Computed values

SrGe2P2 in P42mc was studied in r²SCAN (remark: signs depend on the cell's orientation), where its piezoelectric modulus e15 equals -0.14 C/m², its piezoelectric modulus e31 equals -0.04 C/m² and its piezoelectric modulus e33 equals 0.06 C/m².
NaCaSiO₃(OH) in P2₁ was studied in r²SCAN (remark: signs depend on the cell's orientation), where its piezoelectric modulus e14 equals 0.05 C/m², its piezoelectric modulus e16 equals 0.00 C/m², its piezoelectric modulus e21 equals 0.10 C/m², its piezoelectric modulus e22 equals 0.04 C/m², its piezoelectric modulus e23 equals 0.09 C/m² and its piezoelectric modulus e25 equals 0.06 C/m².
Within r2SCAN+rVV10 and r2SCAN, CuInGeSe₄ in I-4 (remark: signs depend on the cell's orientation) is found to have a piezoelectric modulus e14 of 0.09 C/m², a piezoelectric modulus e15 of 0.11 C/m², a piezoelectric modulus e31 of 0.12 C/m² and a piezoelectric modulus e36 of 0.24 C/m².
Mg₂MnTaO₆ in P1 was studied in r2SCAN+U and HSE06 (remark: signs depend on the cell's orientation), where its piezoelectric modulus e21 equals -0.21 C/m², its piezoelectric modulus e22 equals -0.16 C/m², its piezoelectric modulus e23 equals -0.20 C/m², its piezoelectric modulus e24 equals -0.60 C/m², its piezoelectric modulus e25 equals -0.21 C/m² and its piezoelectric modulus e26 equals 0.10 C/m².
breathing pyrochlore CuInCr₄Se₈ was studied in r2SCAN+U and HSE06 (remark: signs depend on the cell's orientation), where its piezoelectric modulus e14 equals 0.09 C/m².
CaSb₂S₄ in C2 was studied in r2SCAN+rVV10 and r2SCAN (remark: signs depend on the cell's orientation), where its piezoelectric modulus e34 equals -0.25 C/m² and its piezoelectric modulus e36 equals -0.22 C/m².
Within r²SCAN, La6ZnGe2S14 in P3 (remark: signs depend on the cell's orientation) is found to have a piezoelectric modulus e11 of 0.10 C/m², a piezoelectric modulus e14 of 0.01 C/m², a piezoelectric modulus e15 of 0.14 C/m², a piezoelectric modulus e22 of 0.10 C/m², a piezoelectric modulus e31 of 0.29 C/m² and a piezoelectric modulus e33 of -0.95 C/m².
Within r²SCAN, TiRhSn in Cm (remark: signs depend on the cell's orientation) is found to have a piezoelectric modulus e11 of -0.38 C/m², a piezoelectric modulus e12 of 1.44 C/m², a piezoelectric modulus e13 of 0.41 C/m², a piezoelectric modulus e15 of 0.38 C/m², a piezoelectric modulus e24 of 0.57 C/m² and a piezoelectric modulus e26 of 1.05 C/m².
YSiF₇ in P2₁ was studied in r²SCAN (remark: signs depend on the cell's orientation), where its piezoelectric modulus e34 equals 0.01 C/m² and its piezoelectric modulus e36 equals -0.01 C/m².
Within r2SCAN+rVV10 and r2SCAN, Mg2CdZnSe4 in I-42m (remark: signs depend on the cell's orientation) is found to have a piezoelectric modulus e14 of -0.19 C/m² and a piezoelectric modulus e36 of -0.21 C/m².
Ag₂CuAsO₄ in P1 was studied in r²SCAN (remark: signs depend on the cell's orientation), where its piezoelectric modulus e21 equals -0.29 C/m², its piezoelectric modulus e22 equals 0.12 C/m², its piezoelectric modulus e23 equals 0.08 C/m², its piezoelectric modulus e24 equals 0.01 C/m², its piezoelectric modulus e25 equals 0.28 C/m² and its piezoelectric modulus e26 equals -0.11 C/m².
Within r²SCAN, Hf₂Pd₂AlSb in I-42d (remark: signs depend on the cell's orientation) is found to have a piezoelectric modulus e14 of -0.31 C/m² and a piezoelectric modulus e36 of -0.27 C/m².
POF in P21 was studied in r2SCAN+rVV10 and r2SCAN (remark: signs depend on the cell's orientation), where its piezoelectric modulus e14 equals 0.09 C/m², its piezoelectric modulus e16 equals -0.01 C/m², its piezoelectric modulus e21 equals 0.03 C/m², its piezoelectric modulus e22 equals 0.06 C/m², its piezoelectric modulus e23 equals -0.08 C/m² and its piezoelectric modulus e25 equals 0.07 C/m².
LiSrB₃S₆ in Cc was studied in r²SCAN (remark: signs depend on the cell's orientation), where its piezoelectric modulus e31 equals -0.10 C/m², its piezoelectric modulus e32 equals -0.02 C/m², its piezoelectric modulus e33 equals -0.04 C/m² and its piezoelectric modulus e35 equals 0.00 C/m².
Zn₂MnTaO₆ in P1 was studied in r2SCAN+U and HSE06 (remark: signs depend on the cell's orientation), where its piezoelectric modulus e31 equals 0.99 C/m², its piezoelectric modulus e32 equals 0.77 C/m², its piezoelectric modulus e33 equals -0.93 C/m², its piezoelectric modulus e34 equals -0.37 C/m², its piezoelectric modulus e35 equals -0.17 C/m² and its piezoelectric modulus e36 equals -0.11 C/m².
ZrO₂ in Pca2₁ was studied in r²SCAN (remark: signs depend on the cell's orientation), where its piezoelectric modulus e15 equals 0.30 C/m², its piezoelectric modulus e24 equals -0.75 C/m², its piezoelectric modulus e31 equals 1.95 C/m², its piezoelectric modulus e32 equals 1.91 C/m² and its piezoelectric modulus e33 equals 1.49 C/m².